## single As-for-Ti substitution 1.0 Å deep in the Si-terminated C49-TiSi2(021) slab, cell axes a < c < b, As moves off the lattice site on relaxation
RPBE on rescaled rev-vdW-DF2 geometries results
remark: the same calculation in rev-vdW-DF2 missed its lab check on pure metals; the real surface would probably be partly covered by its own adatoms
As-on-Ti defect formation energy E_f (chemical potentials: gas-phase AsH3 − 3/2 H2 for As, elemental solid for Ti): 2.02 eV